First-principles data

Crystal; Space group; Case; Method; Theoretical band gap E_g [eV]
Hf16O31(O2); P1; treated as non-magnetic; r²SCAN+rVV10; 4.43
BaSiBi2; P4/mmm; -; r²SCAN; 0.00
ZrCuIn; F-43m; -; r²SCAN; 0.00
Li6Mn2ON2S; R3m; -; HSE; 1.80